Simulation summary

Compound & Space group & Case & Theory & Mean atomic volume [Å³/atom] \\
\hline
Mg2Cd & #63 & uniaxial strain ε = +2.4% along [010] & MACE-MPA-0 (machine-learned potential) & 22.2 \\
β-Ge3N4 & #176 & (0001) in-plane biaxial strain of -1.2% & SevenNet-0 (machine-learned potential) & 12.5 \\